r2SCAN ΔSCF predicts that an Al–La defect pair (Al<sub>Zr</sub>–La<sub>Zr</sub>) in HZO (Pc) (polar orthorhombic phase, Hf and Zr in alternate (001) planes, charge -2, atom: O with 2 Hf at 2.02 to 2.18 Å and 1 Zr at 2.05 Å, 2.9 Å from the defect) (remark: such values missed their lab check) has an oxygen 1s core-electron binding energy minus its value at the same site in the defect-free lattice of -1.06 eV, a ΔE<sub>B</sub>(O 1s) relative to the perfect-crystal O site average of -0.85 eV, an initial-state contribution to the O 1s core-level shift relative to the same site in the perfect crystal of -1.06 eV and a final-state contribution to the O 1s core-level shift relative to the same site in the perfect crystal of 0.00 eV. HSE06 ΔSCF on r2SCAN+rVV10 geometries predicts that an O atom (bonded to H and C) of intact adsorbed hexafluoroacetylacetone (enol) on clean GaAs(110) (adsorbate coverage of 0.74 per nm²) (remark: not checked against measurements) has an O 1s core-level shift (CLS) vs. O bonded to H and C in gas-phase Hhfac of -3.07 eV. RPBE ΔSCF on r2SCAN+rVV10 geometries gives an O atom (bonded to C and Hf, and to Mo of the surface) of intact adsorbed Hf(MeCp)2Me(OMe) on clean Mo(110) surface (adsorbate coverage of 0.65 per nm²) (remark: not checked against measurements; partly dissociated, with a bond stretched by over 18%; at best metastable, as a reacted form is lower) a core-level O 1s binding-energy shift (relative to O bonded to C and Hf in gaseous Hf(MeCp)2Me(OMe), after adding the adsorbate-free surface's work function) of 0.19 eV. r2SCAN ΔSCF gives a Ca–vacancy defect pair (Ca<sub>Al</sub>–V<sub>Al</sub>) in alpha-aluminium oxide (charge -2, atom: O with 1 O at 1.49 Å, 2 Al at 1.87 to 1.93 Å and 1 Ca at 2.16 Å, 1.8 Å from the defect) (remark: such values missed their lab check; less sure, as charge may have moved towards the hole) an O 1s core-electron binding energy shift (ΔCEBE) relative to the pristine lattice of 1.29 eV and a final-state term of the O 1s CLS (referenced to the defect-free bulk) of -0.64 eV. PBEsol ΔSCF on r2SCAN geometries predicts that a Hf–N defect pair (Hf<sub>Al</sub>–N<sub>O</sub>) in rhombohedral perovskite lanthanum aluminum oxide (charge 0, atom: O with 1 Al at 1.84 Å, 1 Hf at 2.04 Å and 4 La at 2.47 to 3.05 Å, 2.0 Å from the defect) (remark: such values missed their lab check) has an O 1s core-electron binding energy shift (ΔCEBE) relative to the pristine lattice of 0.16 eV. HSE06 ΔSCF on r2SCAN geometries predicts that an O atom (neighbours Ga at 1.86 Å (which has 4 O), Zn at 1.88 Å (4 O), In at 2.10 Å (6 O)) in amorphous mixed oxide of indium, gallium and zinc in the atomic proportions 2:3:1 (no defects, quench #8) (remark: not checked against measurements; a learned potential made the glass) has an O 1s BE shift vs. mean O BE of the defect-free film of -0.30 eV. HSE06 ΔSCF on r2SCAN geometries gives an O atom (of a hydroxyl; neighbours Zn at 1.93 Å (which has 6 O), Zn at 2.02 Å (5 O); H at 0.967 Å; 0.97 Å from the defect) at interstitial H (charge -1; as a hydroxyl; nearest metals Zn at 2.3 Å, Zn at 2.4 Å, Zn at 2.6 Å, Ga at 2.8 Å and Ga at 3.5 Å) in amorphous mixed oxide of indium, gallium and zinc in the atomic proportions 1:2:1 (remark: a learned potential made the glass; metals trap two of the electrons, and in HSE06 such forms are almost never as stable as charge +1; includes a lasting rearrangement of the glass; without the cell's charged background, about 0.2 eV higher per unit of positive charge) an O 1s BE shift vs. mean O BE of the defect-free film of 0.78 eV. r2SCAN ΔSCF on r2SCAN+rVV10 geometries gives an O atom (in ClHOSn; bonded to H and Sn, and to Zn of the surface; donating an H bond to O) of the adsorbed product of the step O-SnCl3* + H2O → O-SnCl2(OH)* + HCl (earlier: SnCl4 binds at O-H and loses Cl as HCl) on hydroxylated wz-ZnO(0001) (5.6 μ-OH nm⁻²) (adsorbate coverage of 0.92 per nm²) (remark: not checked against measurements; the slab has an unscreened polarization field; the product may have lower forms) an O 1s BE shift from O with 2 bonded H neighbors in H<sub>2</sub>O vapor of -5.46 eV, an O 1s XPS shift due to initial-state effects, relative to O with 2 bonded H neighbors in H<sub>2</sub>O vapor of -1.84 eV and an electronic relaxation part of the oxygen 1s XPS shift, referenced to O attached to 2 H in H<sub>2</sub>O vapour of -3.62 eV. PBEsol ΔSCF on r2SCAN+rVV10 geometries gives an O atom (bonded to C, and to La of the surface; accepting an H bond from O) of intact adsorbed hexafluoroacetylacetone (enol) on clean hexagonal La<sub>2</sub>O<sub>3</sub>(0001) (adsorbate coverage of 0.83 per nm²) (remark: its lab check passed, but had no case like this; the substrate's O line converged slowly; a little less sure, as it converged slowly) an O 1s binding energy shift relative to the substrate peak of 2.57 eV. LAK ΔSCF on r2SCAN geometries gives an O atom (neighbours Ga at 1.93 Å (which has 5 O), In at 2.08 Å (5 O), Ga at 2.21 Å (4 O), In at 2.40 Å (6 O); 3.01 Å from the defect) at interstitial H (charge -1; as H on metal; nearest metals Ga at 1.6 Å, In at 2.1 Å, Ga at 3.0 Å, Ga at 3.1 Å and Ga at 3.4 Å) in a-In-Ga-O (cation ratio In:Ga = 2:1) (remark: not checked against measurements; a learned potential made the glass; usually not the lowest form at this charge; without the cell's charged background, about 0.2 eV higher per unit of positive charge) an O 1s BE shift vs. mean O BE of the defect-free film of -0.38 eV. HSE06 ΔSCF gives an O atom (bonded to 1 S at 1.51 Å and 2 Hf at 2.27 to 2.35 Å; bonded to the added S; 1.5 Å into the amorphous HfO2 from the interface) at an O vacancy with added S (charge +6; 2.2 Å into the amorphous HfO2 from the interface) in a stack of amorphous In<sub>2</sub>O<sub>3</sub> capped with amorphous HfO<sub>2</sub> (remark: atoms' shifts narrowly missed their lab check; one small model of the interface; includes a wider rearrangement of the stack) a XPS binding-energy shift of O 1s from the same atom's defect-free value of 3.95 eV. PBEsol ΔSCF on HSE06 geometries gives an O atom (bonded to 1 Si at 1.59 Å and 1 Zn at 1.88 Å with an angle of 134°; 1.7 Å from the defect's centre; 0.7 Å into the amorphous InGaZnO4 from the interface) at interstitial H (charge +1; 2.5 Å into the amorphous InGaZnO4 from the interface) in a stack of amorphous InGaZnO<sub>4</sub> capped with amorphous SiO<sub>2</sub> (remark: atoms' shifts narrowly missed their lab check; one small model of the interface) an oxygen 1s binding energy minus its average over the interior of the amorphous InGaZnO<sub>4</sub> lacking the defect of 0.48 eV, an initial-state part of ΔE<sub>B</sub>(O 1s) w.r.t. the mean E<sub>B</sub> of interior sites in amorphous InGaZnO<sub>4</sub> with the defect absent of -0.48 eV and a core-hole screening part of the oxygen 1s XPS peak shift from the mean position inside the defect-free amorphous InGaZnO<sub>4</sub> layer of 0.96 eV. HSE06 ΔSCF on r2SCAN geometries predicts that an O atom (of a hydroxyl; neighbours Ga at 1.88 Å (which has 4 O), Ga at 1.88 Å (5 O); H at 1.015 Å; 1.01 Å from the defect) at interstitial H (charge -1; as a hydroxyl; nearest metals Ga at 2.4 Å, Ga at 2.4 Å, Ga at 2.5 Å, Ga at 3.0 Å and Ga at 3.2 Å) in Ga<sub>2</sub>O<sub>3</sub> (amorphous) (remark: a learned potential made the glass; metals trap two of the electrons; without the cell's charged background, about 0.2 eV higher per unit of positive charge) has an O 1s BE shift vs. mean O BE of the defect-free film of 1.50 eV. r2SCAN ΔSCF on HSE06 geometries predicts that an O atom (bonded to 2 Si at 1.72 to 1.77 Å and 1 Hf at 2.49 Å; 2.3 Å from the defect's centre; 0.6 Å into the amorphous HfO2 from the interface) at an O vacancy (charge 0; 1.0 Å into the amorphous HfO2 from the interface) in a stack of HfO<sub>2</sub> on (001)-oriented Si (remark: atoms' shifts narrowly missed their lab check; one small model of the interface) has a XPS binding-energy shift of O 1s from the same atom's defect-free value of -0.08 eV. HSE06 ΔSCF on r2SCAN geometries predicts that an O atom (neighbours Zn at 1.92 Å (which has 4 O), Zn at 1.97 Å (4 O), In at 2.19 Å (5 O), In at 2.20 Å (6 O); 2.67 Å from the defect) at an O vacancy holding one H (charge +1; as H on metal; the missing O was bonded to 2 In and 2 Zn; nearest metals Zn at 2.0 Å, In at 2.1 Å, In at 2.4 Å, Zn at 2.5 Å and Zn at 3.5 Å) in amorphous mixed oxide of indium, gallium and zinc in the atomic proportions 2:1:3 (remark: not checked against measurements; a learned potential made the glass; without the cell's charged background, about 0.2 eV higher per unit of positive charge) has an O 1s BE shift vs. mean O BE of the defect-free film of 0.48 eV. HSE06 ΔSCF on r2SCAN geometries predicts that an O atom (neighbours Ga at 1.84 Å (which has 5 O), Ga at 1.90 Å (5 O), In at 2.12 Å (6 O)) in a-In-Ga-O (cation ratio In:Ga = 1:2) (no defects, quench #4) (remark: not checked against measurements; a learned potential made the glass) has an O 1s BE shift vs. mean O BE of the defect-free film of -0.28 eV.